DFT results

When Mg on Ge's site in alpha-quartz GeO2 [P3121] is calculated with DD-RSH-CAM (remark: this charge state isn't settled), the r_min(Mg–O), charge state q = -2 is 1.89 Å and the off-centre displacement of the Mg atom at charge -2 is 0.14 Å.
We ran r²SCAN on the Mg_Zr defect in triclinic HfZrO4 (HZO) [#2] (an ordered alloy) and found that its r_min(Mg–O), charge state q = 0 is 2.05 Å, its off-centre displacement of the Mg atom at charge 0 is 0.24 Å, its r_min(Mg–O), charge state q = -1 is 2.01 Å and its off-centre displacement of the Mg atom at charge -1 is 0.18 Å.